PBEsol+SOC run on V2HfN (space group Cmmm), on the lattice of HfTi2N finished: electronic density of states near the Fermi level (within about 0.2 eV) = 1.080 states/eV per atom, maximum local spin moment = 0.283 Bohr magnetons, maximum absolute site-resolved orbital moment m_orb = 0.017 Bohr magnetons
DFT-PBEsol run on V2Co (space group P-3m1) finished: electronic density of states near the Fermi level (within about 0.2 eV) = 1.106 states/eV per atom, electron spin polarization in an energy window around EF = 45.72 %, maximum local spin moment = 0.709 Bohr magnetons
rev-vdW-DF2 run on ReMo2S4Se2 (space group Cm), +1.5% biaxial strain in the (001) plane (remark: doubtful: the average over energy may be far from the value at the Fermi level itself, and can even change the other way) finished: electronic density of states near the Fermi level (within about 0.2 eV) = 0.625 states/eV per atom
DFT-PBEsol run on NiCaGe2 (space group Cmcm) finished: electronic density of states near the Fermi level (within about 0.2 eV) = 0.441 states/eV per atom, polycrystalline shear modulus in the Voigt-Reuss-Hill approximation = 40.22 GPa, aggregate Young's modulus Y (VRH) = 104.3 GPa, ν_VRH = 0.297, longitudinal sound velocity vl (polycrystalline) = 4.960 km/s, transverse elastic wave velocity in the polycrystal = 2.666 km/s
DFT-PBEsol run on Sn2Ge3 (space group R3m) finished: electronic density of states near the Fermi level (within about 0.2 eV) = 0.060 states/eV per atom
DFT-PBEsol run on Ta3Co2Ga3 (space group P-62m) finished: electronic density of states near the Fermi level (within about 0.2 eV) = 0.867 states/eV per atom
DFT (LDA) run on In2Sc6N (space group Fm-3m), +1.5% biaxial strain in the (111) plane finished: electronic density of states near the Fermi level (within about 0.2 eV) = 0.954 states/eV per atom
DFT (LDA) run on L12 Tl3Y (remark: doubtful) finished: electronic density of states near the Fermi level (within about 0.2 eV) = 0.473 states/eV per atom